{"formula": "KZnP", "sg": "P-6m2, No. 187", "xc": "r2SCAN+D3(BJ)+SOC", "calculated band gap Eg [eV]": 1.18}
{"formula": "Sn4Zn2S3Se3", "sg": "C2/m, No. 12", "case": "pressure: 6 GPa", "xc": "HSE06 hybrid DFT", "calculated band gap Eg [eV]": 0.00}
{"formula": "AuOF", "sg": "C2/m, No. 12", "xc": "HISS", "calculated band gap Eg [eV]": 0.00}
{"formula": "γ-WO3", "xc": "vdW-DF3-opt1", "calculated band gap Eg [eV]": 1.47, "expt.": "band gap 2.6 eV"}
{"formula": "Pb4SSeTe2", "sg": "Imma, No. 74", "case": "applied [010]–[001] shear of +4.5%", "xc": "HSE06 hybrid DFT", "calculated band gap Eg [eV]": 0.75}
{"formula": "C3Te2", "sg": "Cmce, No. 64", "case": "pressure: 4 GPa", "xc": "HSE06+D3(BJ)", "calculated band gap Eg [eV]": 0.00}
{"formula": "C6H18N8O6S2", "sg": "P-1, No. 2", "case": "-3.6% isotropic strain within the (001) plane", "xc": "HSE06+D3", "calculated band gap Eg [eV]": 4.26}
{"formula": "Mg2SnS4", "sg": "Cmc21", "xc": "evGW0@PBEsol", "calculated band gap Eg [eV]": 1.77, "expt.": "Mg2SnS4 (orthorhombic, Pnma): band gap 2.05 eV (approximate)"}
{"formula": "Y3Rh2ZnAu2", "sg": "Ama2", "case": "+3% shear strain between [100] and [001]", "xc": "vdW-DF-C09", "calculated band gap Eg [eV]": 0.00}
{"formula": "NaLi3Ta4O12", "sg": "Im-3", "xc": "DD-r2SCANH", "calculated band gap Eg [eV]": 5.07}
{"formula": "Ba2LuBiO6", "sg": "P4/mmm", "case": "P4/mmm order with 67% unlike pairs", "xc": "DFT (PBEsol)", "remark": "doubtful: the gap is so narrow that the bands may be crossed or inverted", "calculated band gap Eg [eV]": 0.06}
{"formula": "H6VO3F3", "sg": "R3m, No. 160", "xc": "r2SCANh", "calculated band gap Eg [eV]": 2.75}
{"formula": "Hg2SnSiP4", "sg": "C2, No. 5", "xc": "GW (G₀W₀@HSE06)", "calculated band gap Eg [eV]": 1.24}
{"formula": "PbSi6C3Ge4", "sg": "R3m", "xc": "DFT-LDA", "calculated band gap Eg [eV]": 0.00}
{"formula": "Pd8CoCuIn6", "sg": "I4/mmm, No. 139", "xc": "DFT (PBEsol)", "calculated band gap Eg [eV]": 0.00}
{"formula": "Ge4SeTe3", "sg": "Pmc21, No. 26", "case": "+1.5% isotropic strain within the (001) plane", "xc": "HSE03", "calculated band gap Eg [eV]": 0.71}